Simulation summary

Calculations on interstitial H (charge 0; as H on metal; nearest metals Zn at 1.8 Å, In at 2.0 Å, Zn at 2.8 Å, Zn at 2.9 Å and Zn at 3.0 Å) in amorphous indium zinc oxide with an atomic In:Zn ratio of 1:5 with HSE (remark: not checked against measurements; a learned potential made the glass; the structure isn't a minimum in HSE06) yield an energy relative to the mean of the two neighbouring charge states (positive if this form is never stable, counting only the hydride at -1) of 1.98 eV.